First-principles data

[LC-ωPBE] rhombohedral Sr4Pb4S4Te3Se (space group R3m, no. 160) (remark: doubtful: it includes the strain energy of another functional's geometry): energy relative to the composition-weighted average of SrPbSSe and SrPbSTe in their R3m forms = 9.398 meV per atom